Simulation summary

Within DFT-r2SCAN, the (0 0 1) Pr₄Mg₅Ge₆ surface in #36 is found to have an E_surf of 1.1 J/m².
Within DFT-r2SCAN, the (111) surface of Ba2AuBi in Fm-3m is found to have an E_surf of 0.4 J/m².
the (1 1 2) AgCuI₂ surface in #122 was studied in r2SCAN+rVV10, where its E_surf equals 0.2 J/m².
the (20-21) Mg₁₄AlSn surface in #187 was studied in DFT-r2SCAN, where its E_surf equals 0.7 J/m².